Calculated properties

Compound & Method & Remark & Rate per path of hopping in the easiest direction (25 °C) [s⁻¹] & Rate per path of hopping in the easiest direction (100 °C) [s⁻¹] & Rate per path of hopping in the easiest direction (250 °C) [s⁻¹] & Rate per path of hopping in the easiest direction (400 °C) [s⁻¹] \\
\hline
isolated Ti adatom on W(110) under 3% biaxial tensile strain & transition-state theory on r2SCAN+rVV10 & not checked against measurements & 3900 & 240000 & 2.6e+07 & 3.5e+08 \\
single H adatom on clean MgO(100) & transition-state theory on r2SCAN+rVV10 & this method missed its lab check on barriers & 2.3e+11 & 7.6e+11 & 3.4e+12 & 8.4e+12 \\
a single Co adatom on monolayer WS2 under 1.5% of biaxial tension & transition-state theory on PBEsol with r2SCAN+rVV10's prefactor & the same calculation in r2SCAN+rVV10 missed its lab check on barriers & 0.00070 & 1.1 & 4400 & 450000 \\
silver adatom on rhodium (110) & transition-state theory on RPBE with PBEsol's prefactor & the same calculation in r2SCAN+rVV10 missed its lab check on barriers & 2.3e+06 & 3.5e+07 & 8e+08 & 4.5e+09 \\